DFT results

Co<sub>3</sub>Au<sub>3</sub>In<sub>2</sub> (space group Pm, #6) / BEEF-vdW / density of electronic states g(E) within roughly 0.4 eV on either side of the Fermi level: 0.963 states/eV per atom / largest local spin magnetic moment μ<sub>spin</sub>: 1.494 μ_B
Cu<sub>7</sub>Co (space group I4/mmm, #139) / r2SCAN meta-GGA / density of electronic states g(E) within roughly 0.4 eV on either side of the Fermi level: 0.359 states/eV per atom / largest local spin magnetic moment μ<sub>spin</sub>: 1.782 μ_B
Fe2Co7Pd3 (space group Cm) / BEEF-vdW / density of electronic states g(E) within roughly 0.4 eV on either side of the Fermi level: 0.980 states/eV per atom / spin polarisation of the electronic states near the Fermi level: -67.40 % / largest local spin magnetic moment μ<sub>spin</sub>: 2.757 μ_B
NpH<sub>3</sub> (space group P-3m1, #164), +2.4% biaxial strain in the (0001) plane / HSE06 hybrid DFT / density of electronic states g(E) within roughly 0.4 eV on either side of the Fermi level: 0.228 states/eV per atom
PbHg<sub>3</sub>Te<sub>4</sub> (space group Cm, #8) / r2SCAN meta-GGA (remark: doubtful: a label or description may not fit the structure that was computed) / density of electronic states g(E) within roughly 0.4 eV on either side of the Fermi level: 0.221 states/eV per atom / total energy with respect to the Amm2-ordered phase: -0.292 meV per atom
Pb<sub>5</sub>SnS<sub>5</sub>Te (space group P3m1, #156) / DFT (PBEsol) / density of electronic states g(E) within roughly 0.4 eV on either side of the Fermi level: 0.090 states/eV per atom
SrPtSbAs (space group P-1, #2) / r2SCAN meta-GGA / density of electronic states g(E) within roughly 0.4 eV on either side of the Fermi level: 0.321 states/eV per atom
Mn<sub>3</sub>IrRhSe<sub>8</sub> (space group Cm, #8) / r2SCAN meta-GGA (remark: not the ground state) / density of electronic states g(E) within roughly 0.4 eV on either side of the Fermi level: 0.261 states/eV per atom / spin polarisation of the electronic states near the Fermi level: 56.53 % / largest local spin magnetic moment μ<sub>spin</sub>: 4.305 μ_B